Computed values

According to r²SCAN+rVV10, BCl3 adsorbed on dehydrated amorphous SiO2 with 1.4 free OH groups per nm² and strained, exposed Si atoms (1.45 nm² cell) (remark: not checked against measurements; one patch of a glass that a learned potential made; the slab has a lower form) has an adsorption energy of the intact molecule, negative when bound of -0.60 eV.